compound & symmetry & case & functional & remark & A_iso(⁶⁹Ga) [MHz] & Ga-69 dipolar hyperfine constant A_dip (A∥ = A_iso + 2A_dip) [MHz] \\
\hline
wurtzite GaN & P63mc & Ca on Ga's site next to Fe on Ga's site, charge 0, spin 2, about Cs symmetry, nucleus: Ga with 4 N at 1.92 to 1.96 Å, 3.25 Å from the atom with the most spin, mean of 2 alike & HSE06 & the isotropic part lacks core polarization & 17.7 & 2.16 \\
β-Ga2O3 & - & molybdenum dopant on a gallium site, charge 0, spin 3/2, on the Ga site with 6 O at a mean 2.00 Å, about Cs symmetry, nucleus: Ga with 4 O at 1.82 to 1.86 Å, 3.37 Å from the atom with the most spin, mean of 2 alike & HSE06 & the isotropic part lacks core polarization & 21.0 & 0.90 \\
zinc-blende GaAs & F-43m & Zn on Ga's site next to a vacancy of As, charge +1, spin 1/2, about Cs symmetry, nucleus: Ga with 3 As at 2.45 to 2.46 Å, with the most spin & PBEsol on HSE06 geometries & this charge is never the stable one; the isotropic part lacks core polarization & 593 & 57.6 \\